Simulation summary

compound, case, method, remark, "E_seg,min (from a substitutional site in bulk CoSi2, negative if bound) [eV]"
substitutional S on Co sites at the Σ11 (113)[1-10] symmetric tilt grain boundary of fluorite-type CoSi2, A = 0.94 nm² per solute, RPBE, not checked against measurements; the solute relaxes over 1 Å off that site, -0.82